Simulation summary

Q: What does r2SCAN give for Al interstitial at the C-core Lomer dislocation in silicon carbide (SiC) [F$\bar{4}$3m, cubic] (Burgers vector 1/2⟨110⟩, line along ⟨110⟩, glide plane (001), core structure: 5/7 ring, one defect per 12.3 Å of line) (remark: this method missed its lab check in Si; the crystal between the cell's cores is strongly sheared)?
A: The defect–dislocation interaction energy at defect charge q = +3, with attraction counted as positive is 2.09 eV.

Task: estimate the RPBE on rescaled r2SCAN geometries result for interstitial N in RuO2 [P42/mnm] (most stable site, N takes a site of O and pushes that atom out, N next to 1 O, host O displaced off the lattice sites, N taken from N2 gas) (remark: not checked against measurements; run without spin, though r2SCAN would give the crystal moments).
Answer: solution energy E$_{sol}$ excluding zero-point energy 4.15 eV and E$_{sol}$ incl. r2SCAN ZPE 4.18 eV

Task: estimate the r2SCAN result for a Zn atom (bonded to 5 O; to 4 O without the defect; 3.85 Å from the defect) at an O vacancy (charge +2; the missing O was bonded to 1 In, 1 Ga and 2 Zn; nearest metals Zn at 1.5 Å, Ga at 2.3 Å, In at 2.4 Å, Ga at 3.2 Å and Zn at 3.3 Å) in low-density amorphous structure of InGaZnO$_{4}$ at 5.53 grams per cubic centimetre (remark: not checked against measurements; a learned potential made the glass; without the cell's charged background, about 0.2 eV higher per unit of positive charge; with the core hole its sign may differ).
Answer: Zn 1s BE shift (initial state only) vs. mean Zn BE of the defect-free film 0.18 eV and defect-induced initial-state shift in the Zn 1s binding energy of the same atom 0.18 eV

Task: estimate the LAK on r2SCAN geometries result for an O atom (bonded to 1 In and 3 Zn; 3.24 Å from the defect) at an O vacancy holding two H (charge 0; as two H on metals; the missing O was bonded to 4 Zn; nearest metals Zn at 1.7 Å, Zn at 2.0 Å, Zn at 2.5 Å, Zn at 3.1 Å and Zn at 3.4 Å) in amorphous oxide of In and Zn in the atomic ratio 1:3 (remark: such values missed their lab check; a learned potential made the glass; includes a lasting rearrangement of the glass).
Answer: nuclear quadrupole coupling constant C_Q of ¹⁷O -1.85 MHz

Task: estimate the r2SCAN result for an O atom (bonded to 1 Ga and 3 Zn; 3.94 Å from the defect) at an O vacancy holding two H (charge +2; as one H on metal and a hydroxyl; the missing O was bonded to 1 Ga and 3 Zn; nearest metals Ga at 1.7 Å, Zn at 2.3 Å, Zn at 2.8 Å, Zn at 3.0 Å and Zn at 3.4 Å) in amorphous oxide of Ga and Zn in the atomic ratio 1:2 (remark: such values missed their lab check; a learned potential made the glass).
Answer: nuclear quadrupole coupling constant C_Q of ¹⁷O 2.69 MHz and η (EFG) 0.79

Q: What does PBE0-D3(BJ)//ωB97X-D3(BJ) give for the gas-phase dissociation SeCl(NHtBu) → SeCl + NHtBu (remark: not checked against measurements)?
A: The energy required to break the bond at T = 0 K is 2.52 eV.

Task: estimate the PBEsol ΔSCF on r2SCAN+rVV10 geometries result for an O atom (bonded to H and C, and to Ta of the surface) of intact adsorbed MeOH on Ta$_{2}$O$_{5}$ (amorphous, 4.7 surface OH per nm²) (θ = 0.79 nm⁻²) (remark: its lab check passed, but had no case like this; one small patch, and a learned potential made the glass; the surface is metastable, as it has a lower form).
Answer: E$_{B}$(O 1s) (adsorbate-free surface E$_{vac}$ = 0, calibrated to one experimental line) 538.79 eV and ΔBE(O 1s) vs. the substrate peak 3.44 eV

Task: estimate the r2SCAN ΔSCF on r2SCAN+rVV10 geometries result for a surface Al atom (bonded to 3 N; 2.0 Å below the adsorbate-free surface's top heavy atom) beside reacted ZnEt2 (split into C2H5Zn (on F) and C2H5 (on Al)) on AlN(0001), with three F for every four top Al atoms (coverage 1.00 per nm²) (remark: its lab check passed, but had no case like this; the slab has an unscreened polarization field; the slab's own field lowers the top's lines by roughly 0.55 eV against the substrate's; other products may be lower; less sure, as electrons probably drifted into a level that the hole pulls down).
Answer: ΔBE(Al 2p3/2) vs. the substrate peak 0.69 eV

Q: What does r2SCAN+rVV10 on rescaled rev-vdW-DF2 geometries give for a single scandium solute atom on a substitutional site 2.5 Å below the (110) surface of copper (remark: the same calculation in rev-vdW-DF2 missed its lab check on pure metals)?
A: The substitution energy of Sc for Cu relative to bulk Sc and bulk Cu is -0.28 eV and the E$_{segr}$ from a like site at 3.7 Å depth to this site (negative if exothermic) is -0.30 eV.

Task: estimate the detailed balance with unit sticking on r2SCAN+rVV10//rev-vdW-DF2 result for AlHI$_{2}$/Ni$_{2}$Al$_{3}$(10$\bar{1}$1) (Al-terminated) (remark: the same calculation in rev-vdW-DF2 missed its lab check on binding energies).
Answer: log10 k$_{des}$ (s⁻¹) at 200 °C -12.1, log10 k$_{des}$ (s⁻¹) at 300 °C -7.0 and log10 k$_{des}$ (s⁻¹) at 400 °C -3.5

Task: estimate the r2SCAN+rVV10 result for Mn on W's site beside O on Se's site in free-standing monolayer 2H-WSe2 (remark: not checked against measurements).
Answer: complex binding energy (> 0 is attractive) for neutral defects 0.03 eV

Q: What does HSE06 give for O vacancy close to the Si(001)/Al$_{2}$O$_{3}$ interface (interface 2 (bottom Si(001) face against a-Al$_{2}$O$_{3}$), d = 6.7 Å into the Al$_{2}$O$_{3}$, site bonded to 3 Al atoms) (remark: one site in one model; this method missed its lab check; includes rebonding)?
A: The ΔQ (+1/0) is 7.2 amu^½ Å.

Task: estimate the r2SCAN+rVV10 result for an isolated Zn adatom on fully H-terminated diamond(111), one H per top C atom (remark: this method missed its lab check on barriers; a barrier under about 0.01 eV isn't resolved).
Answer: lowest-barrier direction's hop activation energy 0.002 eV

Q: What does BEEF-vdW on rev-vdW-DF2 geometries give for an ordered monolayer of the thiol C2H6S (R-SH → RS* + H*, R = ethyl, H* on a surface anion) on unmodified GaN (10$\bar{1}$0) surface (Γ = 3.04 molecules nm⁻², 1/cell) (remark: this kind of calculation missed its lab check; such changes were mostly too negative)?
A: The surface-dipole contribution to the work function change on coating (vacuum-level step, no band bending) is -0.21 eV.

Q: What does r2SCAN+rVV10 give for a surface Hf atom (bonded to 6 O and H, and to C of the adsorbate; 1.8 Å below the adsorbate-free surface's top heavy atom) beside intact adsorbed BMe3 on hydroxylated m-HfO$_{2}$($\bar{1}$11) with terminal and bridging OH coverages of 2.3 and 2.3 nm⁻² (θ = 0.76 nm⁻²)?
A: The smallest bond length d(Hf–O) is 2.02 angstrom, the length of the longest hafnium–oxygen bond is 2.25 angstrom, the interatomic distance between bonded Hf and H atoms is 2.34 angstrom and the distance from surface Hf to the bonded C atom of the adsorbate is 2.90 angstrom.

Q: What does a mean-field microkinetic model on r2SCAN+rVV10//rev-vdW-DF2 (worse than guessing on published processes) give for thermal ALD of Rh on Rh(211) using Rh(EtCp)(COD) followed by O$_{2}$ (doses: 10 Pa for 2 s then 100 Pa for 10 s, with 5 s purges, cod: 1,5-cyclooctadiene) (remark: this model missed its lab check; depends on steps whose barriers are unknown; every site acts as a step edge in the model; the precursor already loosens a ligand as it lands; the model has no sink for the precursor's carbon, so any that stays limits growth; no sign that the precursor is stable; crowding rests on a rough rule; saturation is unsure, as dense layers rebuild the surface; the slab's lower magnetic state isn't used)?
A: The highest temperature of the ALD window, scanned from 50 to 400 °C is 400 °C.

Q: What does r2SCAN give for an O atom (bonded to 1 Ga and 3 Zn; 3.61 Å from the defect) at an O vacancy holding one H (charge +1; as H on metal; the missing O was bonded to 1 Ga and 3 Zn; nearest metals Zn at 2.0 Å, Zn at 2.0 Å, Ga at 2.1 Å, Zn at 2.1 Å and Ga at 3.2 Å) in amorphous oxide of Ga and Zn in the atomic ratio 1:1 (remark: not checked against measurements; a learned potential made the glass; without the cell's charged background, about 0.2 eV higher per unit of positive charge; with the core hole its sign may differ)?
A: The O 1s BE shift (initial state only) vs. mean O BE of the defect-free film is -0.05 eV and the defect-induced initial-state shift in the O 1s binding energy of the same atom is -0.20 eV.

Task: estimate the HSE06-D3(BJ)//r2SCAN+rVV10 with a ωB97M-V cluster correction result for the reaction O-SiH2(NHtBu)* + NH3 → O-SiH(NH2)(NHtBu)* + H2 (co-reactant's ligand exchange; following O-H* + SiH2(NHtBu)2 → O-SiH2(NHtBu)* + tBuNH2; the grafted Si is bonded to one O of the surface) on OH-terminated α-cristobalite SiO$_{2}$(101) with 4.9 OH nm⁻² as single silanols (simulation box cross-sectional area: 1.63 nm2) (remark: r2SCAN+rVV10 missed its lab check on barriers; a higher saddle may lie on the way).
Answer: activation energy E$_{a}$ measured from the adsorbed state 1.76 eV and energy of the transition state with respect to the infinitely separated reactants 1.07 eV

Q: What does DD-r2SCAN give for substitutional Y on the Al site next to substitutional Zn on the Al site in sapphire (aluminum oxide) (ground-state configuration in each charge state) (remark: not checked against measurements)?
A: The (+/0) level relative to the valence band maximum is 1.67 eV, the ∂(ε(+1/0) − E$_{VBM}$)/∂P is -11 meV/GPa and the ∂(E$_{CBM}$ − ε(+1/0))/∂P is 61 meV/GPa.

Q: What does r2SCAN+rVV10//rev-vdW-DF2 give for the elementary step SiH$_{3}$CH$_{3}$* → SiH$_{2}$CH$_{3}$* + H* on the Si termination of NbSi$_{2}$(10$\bar{1}$2) at 16.9 nm⁻² Nb precoverage (slab area 1.53 × 10⁻¹⁴ cm² per cell) (remark: the same calculation in rev-vdW-DF2 missed its lab check on clean surfaces' barriers; the surface itself rearranges; the layer rearranges into a lower form than its reference; the layer is metastable; no saddle, as the path falls straight to the products)?
A: The highest energy on the proposed pathway, relative to the vapor-phase reactant is -2.40 eV.

Task: estimate the rev-vdW-DF2//r2SCAN+rVV10 result for the removal of one surface atom as Mo(g) on initially bare Mo(100), after adsorbing 1.3 H per nm² (0.79 nm² cell) (remark: not checked against measurements; an upper bound; r2SCAN+rVV10's magnetism here may be an artefact).
Answer: energy of removal at the most favourable site found, using surface ligands where any are needed 7.13 eV

Task: estimate the DLPNO-CCSD(T)/CBS//B3LYP-D4 plus ωB97M-V/SMD solvation result for the aqueous cleavage of the Si-Si bond of SiF3-SiH2PH2 (a cluster model of phosphorus-doped silicon) by F⁻ (3 additional explicit water molecules, 1 M etchant, associative pathway, not the lowest path found) (remark: this method missed its lab check; rough, as a constrained structure stands in for a saddle).
Answer: Gibbs free energy barrier at 25 °C (largest rise from the reactants or any preceding minimum) 75.8 kJ/mol

Q: What does r2SCAN-D4//ωB97X-D3(BJ) give for the ligand redistribution ZrCl$_{4}$(g) + SiF$_{4}$(g) → ZrCl$_{3}$F(g) + SiClF$_{3}$(g) (remark: not checked against measurements; part of the path wasn't followed, so the barrier may be higher)?
A: The enthalpy change from the separated reactants to the singlet activated complex at 298 K is 61.9 kJ/mol.

Q: What does DD-r2SCAN give for substitutional Ta on the Hf site next to an O vacancy in ordered Hf$_{0.5}$Zr$_{0.5}$O$_{2}$ [Pc, monoclinic] (atomically ordered alloy, global-minimum geometry for each charge state q) (remark: not checked against measurements)?
A: The defect relaxation volume in charge state +1 at E$_{F}$ = E$_{VBM}$ is -5.2 Å³, the relaxation volume in charge state +1 with the Fermi level at the conduction band minimum is -3.0 Å³, the formation energy shift per percent of tensile biaxial (001) strain, q = +1, at E$_{F}$ = E$_{V}$ is 58 meV/% and the slope of defect formation energy vs. tensile strain, uniaxial stress along [100], charge +1, Fermi level at the valence band edge is -6 meV/%.

Q: What does DD-RSH-CAM give for substitutional Ga on the Zn site in cubic zinc sulphide?
A: The minimum Ga–S interatomic distance in charge state -1 is 2.46 angstrom and the distance of the Ga atom from the lattice site, charge -1 is 1.35 angstrom.

Task: estimate the PBEsol on HSE06 geometries result for substitutional K on the Ga site in β-gallium(III) oxide (charge -1, spin 1/2, on the Ga site with 6 O at a mean 2.00 Å, about C1 symmetry, nucleus: Ga with 4 O at 1.81 to 1.91 Å, 1.91 Å from the atom with the most spin) (remark: this charge is never the stable one; the isotropic part lacks core polarization).
Answer: isotropic hyperfine parameter a(⁶⁹Ga) -62.2 MHz and anisotropic part (A∥ − a$_{iso}$)/2 of the ⁶⁹Ga hyperfine interaction 1.48 MHz

Q: What does LC-ωPBE-D3(BJ)/SMD//B3LYP-D4 with no outer waters give for the aqueous conversion of [Bi(C10H12N2O8)(H2O)2]⁻ (dodecahedral, singlet, ligand bound by 2 amine N and 4 carboxyl O) to [Bi(C10H12N2O8)]⁻ (octahedral, singlet, ligand bound by 2 amine N and 4 carboxyl O) (balanced by liquid water; ligand, in any protonation state: ethylenediaminetetraacetate) (remark: not checked against measurements)?
A: The standard Gibbs energy change (ΔG°, 25 °C) is -20.9 kJ/mol.

Q: What does LAK with a full core hole on r2SCAN geometries give for an O atom (of a hydroxyl; neighbours Ga at 1.99 Å (which has 5 O), Zn at 2.25 Å (4 O), In at 2.28 Å (6 O); H at 1.003 Å; 1.0 Å from the defect) at interstitial H (charge +1; as a hydroxyl; nearest metals Zn at 2.3 Å, In at 2.4 Å, Ga at 2.6 Å, In at 2.6 Å and Ga at 2.8 Å) in amorphous InGaZnO_x (In/Ga/Zn molar ratio 1/2/1) (remark: such values missed their lab check; a learned potential made the glass)?
A: The oxygen K-edge absorption threshold shift ΔE relative to the same atom in the absence of the defect is 1.62 eV and the O K-edge absorption centroid shift relative to the same atom without the defect is 0.90 eV.

Q: What does rev-vdW-DF2 give for AlCl3 adsorbed on (110)-oriented, Al/Rh-terminated RhAl after predeposition of 15.8 Al atoms per nm² (1.01 nm² of surface per periodic cell) (remark: this method missed its lab check on clean surfaces; the surface itself rearranges)?
A: The adsorption energy E$_{ads}$ (negative = bound) is -1.99 eV.

Task: estimate the HSE06 on r2SCAN geometries result for an O atom (bonded to 1 In and 3 Zn; 3.81 Å from the defect) at an O vacancy holding one H (charge +1; as H on metal; the missing O was bonded to 2 In and 2 Zn; nearest metals Zn at 1.8 Å, In at 2.0 Å, In at 2.5 Å, Zn at 2.7 Å and In at 3.5 Å) in amorphous InGaZnO_x (In/Ga/Zn molar ratio 2/1/3) (remark: such values missed their lab check; a learned potential made the glass).
Answer: nuclear quadrupole coupling constant C_Q of ¹⁷O 3.08 MHz

Q: What does ωB97M-V/C-PCM//B3LYP-D4 give for Ge–Si bond cleavage in GeH$_{2}$(SiH$_{3}$)-SiH$_{3}$ (a cluster model of SiGe) by OH⁻ in aqueous solution (no further explicit waters, etchant at 1 mol/L, direct path with no adduct) (remark: this method missed its lab check; with so few waters the barrier may be far off; ωB97M-V's barriers for Ge and SiGe are far above those from measured etch rates)?
A: The Gibbs free energy barrier at 25 °C (largest rise from the reactants or any preceding minimum) is 54.1 kJ/mol and the lg(k/s⁻¹) per bond from Eyring theory at 25 °C and c(etchant) = 1 mol/L is 3.3.

Task: estimate the HSE06 result for Al on Mg's site next to N on O's site in MgO [Fm-3m] (charge +1, spin 1/2, about C2v symmetry, nucleus: Al with 5 O at 1.95 to 1.99 Å and 1 N at 1.98 Å, part of the defect, 1.98 Å from the atom with the most spin) (remark: the isotropic part lacks core polarization).
Answer: ²⁷Al Fermi contact coupling A$_{iso}$ -26.0 MHz and axial part b of the aluminum-27 hyperfine interaction (A∥ = A$_{iso}$ + 2b) 0.65 MHz